First-principles data

LAK on r2SCAN geometries predicts that Si (Fd-3m) with Al on 1.85% of the Si sites (9.2×10²⁰ cm⁻³) (periodic array of neutral dopants, at the undoped r2SCAN lattice, no spin-orbit coupling) (remark: not checked against measurements) has a valence-band shift ΔEv relative to the undoped crystal, aligned at the host cores of 0.178 eV, a fraction of spectral weight preserved at the valence band edge of 87 %, an Al contribution to the valence band maximum of 5.3 %, a conduction-band shift ΔEc relative to the undoped crystal, aligned at the host cores of 0.066 eV, a retained spectral weight at the conduction band minimum (CBM) of 99 % and a proportion of the CBM wavefunction residing on Al of 1.2 %.
r2SCAN predicts that 3C-SiC (F-43m) with Ga on 0.926% of the Si sites (4.5×10²⁰ cm⁻³) (periodic array of neutral dopants, at the undoped r2SCAN lattice, no spin-orbit coupling) (remark: not checked against measurements) has a valence-band shift ΔEv relative to the undoped crystal, aligned at the host cores of 0.070 eV, a fraction of spectral weight preserved at the valence band edge of 84 %, a Ga contribution to the valence band maximum of 3.1 %, a conduction-band shift ΔEc relative to the undoped crystal, aligned at the host cores of 0.032 eV, a retained spectral weight at the conduction band minimum (CBM) of 99 % and a proportion of the CBM wavefunction residing on Ga of 0.5 %.